fcc-Rh(111)/rs-TiN(111)/fcc-Rh(111) with an Ti-terminated, 7-atomic-layer TiN film, bottom layer first, near-coincidence cell with 9, 7 and 9 surface unit cells, strain no more than 1.2%, twist angles between neighbouring crystals' close-packed directions θ1 = 19°, θ2 = 19°, leads mutually twinned by DFT (r2SCAN) (remark: an idealized interface) => electrons lost per unit area by the lower Rh (Bader analysis, negative if gained) -7.8 e/nm², Bader charge per area on the TiN (positive = electron deficit) 15.6 e/nm², net Bader charge of the upper Rh normalised to interface area -7.8 e/nm²